* aminated monoclinic HfO2(001), with 3.8 bridging NH2 and 3.8 bridging OH per nm², etch step *Hf + *OH + HI(g) → *Hf-I + H2O(g) (HI turning OH into H2O), 1.06 nm² cell: ωB97M-V//r²SCAN+rVV10 (remark: not checked against measurements; the surface is metastable, as it has a lower form) E_ads of the reactant prior to reaction (more negative = stronger binding) -0.31 eV
* AlMe3 adsorbed on hydroxylated β-Ga2O3(010), with 5.8 terminal OH and 5.8 bridging OH per nm², molecular adsorbate, areal density 0.73 nm⁻²: r²SCAN+rVV10 (remark: at best metastable, as a reacted form is lower in r2SCAN+rVV10) E_def(surface) 0.32 eV, adsorbate contribution to the deformation energy 0.37 eV, interaction term of the adsorption energy, with adsorbate and surface in their deformed geometries -2.26 eV, adsorption energy contribution from nonlocal vdW correlation -0.38 eV
* CoSi2 in Fm-3m, free-standing 0.85 nm diameter [100] nanowire, 24 atoms per repeat, as Co8Si16: r2SCAN meta-GGA (remark: magnetic here, unlike the bulk, perhaps spuriously; functionals differ widely on its moments; a lower magnetic state may have been missed) largest local magnetic moment on any atom 1.45 μB, minimum local magnetic moment (negative if antiparallel to the largest) -1.31 μB, sum of local magnetic moments per 24-atom cell 1.11 μB
* W(110) (clean surface), reaction [CH3O3S]* + Mo(CO)6 → [CH3O3S]Mo(CO)5* + CO at a full inhibitor layer of methanesulfonic acid (bound by MeSO3H → CH3SO3* + ½ H2; 6.1 per nm²), supercell area 1.48 nm², p_gas = 10 Pa: transition-state theory on optB88-vdW//r²SCAN+rVV10 (remark: not checked against measurements; with estimated vibrations) log10 of net reaction events per site per second at 150 °C, disregarding competing reactions -11.1, log10 of net reaction events per site per second at 250 °C, disregarding competing reactions -9.5, log10 of net reaction events per site per second at 350 °C, disregarding competing reactions -8.4
* gaseous WO(NH2)⁻, triplet, anion of: amidooxotungsten: ωB97X-D3(BJ) (remark: a ground state's spin is unsure) ZPE correction 0.704 eV, harmonic frequency of the softest vibrational mode 145 cm-1, maximum harmonic vibrational wavenumber 3670 cm-1
* bare Mo(110), Si atom (bonded to 4 F) of intact adsorbed SiF4, coverage 0.89 per nm²: r²SCAN ΔSCF on r²SCAN+rVV10 geometries (remark: not checked against measurements; at best metastable, as a reacted form is lower) Si 2p3/2 binding energy shift relative to Si bonded to 4 F in gas-phase SiF4, with the work function of the adsorbate-free surface added -4.82 eV, initial-state contribution to ΔCEBE(Si 2p3/2) w.r.t. Si bonded to 4 F in an isolated SiF4 molecule, with the work function φ of the adsorbate-free slab added -0.60 eV, final-state (FS) term of the Si 2p3/2 CLS (ref. Si bound to 4 F in SiF4 gas, adsorbate-free surface WF added) -4.22 eV
* wurtzite GaN in P63mc, Si on N's site, net spin 0 μB at charge +5 and 1 μB at charge +4: HISS (remark: it has rearranged away from the named sites; one charge is never the lowest (negative U); the same atoms are lower as another defect; an unsure charge correction; such values missed their lab check) lattice relaxation energy in charge state +5, starting from the relaxed structure of charge state +4 0.80 eV, Huang-Rhys parameter for charge state +5, from the relaxed geometry of charge state +4 32, effective vibrational energy ħΩ of the charge +5 state along the +5/+4 configuration coordinate 22 meV, lattice relaxation energy in charge state +4, starting from the relaxed structure of charge state +5 1.23 eV, Huang-Rhys parameter for charge state +4, from the relaxed geometry of charge state +5 47, effective vibrational energy ħΩ of the charge +4 state along the +5/+4 configuration coordinate 24 meV
* cyclo[C(CH2CH3)(SiCl)CHCHCHCH]_ads → cyclo[C(CH2CH3)(Si)CHCHCHCH]_ads + Cl_ads at the Ni/Si-terminated NiSi(111) surface: harmonic transition-state theory on RPBE//rev-vdW-DF2 (remark: the surface itself rearranges; the barrier may be too low, as DFT didn't follow the whole path) log10 of the forward rate constant in s⁻¹ at 200 °C 5.6, log10 of the forward rate constant in s⁻¹ at 300 °C 6.8, log10 of the forward rate constant in s⁻¹ at 400 °C 7.7, 300 °C reverse rate constant per site at unit coverages, log10(k/s⁻¹) 3.5